Computed values

Crystal & Symmetry & Theory & Result \\
\hline
Mg3RhIn4 & I4/mmm, tetragonal & DFT-r2SCAN & occupation n_4d per Rh atom 8.6; occupied Rh 4d band center relative to the Fermi level -2.03 eV; occupation n_5s per In atom 1.3; occupied In 5s band center relative to the Fermi level -5.88 eV; occupation n_5p per In atom 2.6; occupied In 5p band center relative to the Fermi level -3.32 eV \\
CaPtTeO6 & P312, trigonal & r2SCAN shifted to the HSE06 gap & long-wavelength refractive index 2.04; ion-clamped dielectric constant 4.16; refractive index at 589 nm 2.09; long-wavelength refractive-index anisotropy 0.184; Δn(589 nm) 0.207; νd 28 \\
Pb3(SeO3)2Cl2 & C2/c, monoclinic & DFT-r2SCAN & ∂Eg/∂p -98.0 meV/GPa; calculated band gap volume deformation potential 2.67 eV; calculated rate of change of the minimum vertical gap with the natural logarithm of volume 2.67 eV; bulk modulus 27.3 GPa \\
PbCoOsO6 & P312, trigonal & r2SCAN+U & basal-plane hole effective mass 9.2 m_e; c-axis hole effective mass 4.7 m_e \\
Y2ScRu & Imm2, orthorhombic & DFT-r2SCAN & zz component of the Sc electric-field-gradient tensor in its principal axis system 3.18 ×10²¹ V/m²; asymmetry parameter of the electric field gradient at Sc 0.09; Sc quadrupolar coupling constant CQ (absolute value) 16.9 MHz; highest zero-field quadrupole resonance frequency of the Sc nuclei 3.63 MHz; zz component of the Ru electric-field-gradient tensor in its principal axis system -8.64 ×10²¹ V/m²; asymmetry parameter of the electric field gradient at Ru 0.90 \\
GdTaO4 & I41/a & DFT-r2SCAN & DOS effective mass md* of the conduction band 9.4 m_e; effective density of states in the conduction band at room temperature 7.2e+20 per cm³; energy of the next same-spin conduction band above the lowest conduction band 0.02 eV; hole effective mass mh* 3.1 m_e; mdh* 5.9 m_e; effective density of states in the valence band at room temperature 3.6e+20 per cm³ \\
La2Pt12Ga7 & P-6, hexagonal & DFT-r2SCAN & enthalpy of formation -0.83 eV/atom \\
CaNi3Ge2 & P6/mmm, hexagonal & DFT-r2SCAN & Ni quadrupolar coupling constant CQ (absolute value) 10.1 MHz; highest zero-field quadrupole resonance frequency of the Ni nuclei 5.03 MHz; zz component of the Ge electric-field-gradient tensor in its principal axis system -11.1 ×10²¹ V/m²; asymmetry parameter of the electric field gradient at Ge 0.00; Ge quadrupolar coupling constant CQ (absolute value) 52.5 MHz; highest zero-field quadrupole resonance frequency of the Ge nuclei 8.75 MHz \\
Pd4Cu4Au & I4/mmm, tetragonal & DFT-r2SCAN & occupation n_4d per Pd atom 9.4; occupied Pd 4d band center relative to the Fermi level -2.57 eV; occupation n_3d per Cu atom 9.8; occupied Cu 3d band center relative to the Fermi level -2.35 eV; occupation n_5d per Au atom 9.7; occupied Au 5d band center relative to the Fermi level -4.51 eV \\
Ca2YSbO6 & R-3, rhombohedral & DFT-r2SCAN & ∂Eg/∂p 64.6 meV/GPa; calculated band gap volume deformation potential -9.08 eV; calculated rate of change of the minimum vertical gap with the natural logarithm of volume -8.43 eV; bulk modulus 141 GPa \\
C3H6N2O4 & P21/c & r2SCAN+rVV10 & enthalpy of formation -0.41 eV/atom \\
Zr3Cu3Zn8 & Immm, orthorhombic & DFT-r2SCAN & color coordinate L* 77; a* (CIELAB colour) 1; color parameter b* 4; chroma (C*ab) 4 \\